Computed values

Task: estimate the r2SCAN result for CrN (space group P-6m2) (no spin).
Answer: density 6.92 g/cm³, cohesive energy of the solid 4.62 eV atom⁻¹ and Fermi-level density of states 0.724 per eV per atom
When CrN (cubic, Fm-3m) is measured, the density is 6.14 g/cm³ (theoretical). When CrN (rock-salt, Fm-3m) is measured, the cohesive energy is 5.15 eV per atom.